Calculated properties

r2SCAN+rVV10 gives a loss peak (mostly the symmetric C-H stretch of CH3 bonded to Si) in the infrared difference spectrum (after less before, reacting groups only, field normal to the surface, 20 cm-1 line width) of the step O-SiMe3* + SiH2Cl2 → O-SiH2Cl* + SiMe3Cl (earlier: SiMe3(NMe2) binds at O-H and loses NMe2 as HNMe2) on α-cristobalite SiO2(101) with 4.9 single silanols per nm² (1.6 nm² cell) (remark: such values missed their lab check in r2SCAN+rVV10; the product may have lower forms) a harm. freq. of 3010 cm-1.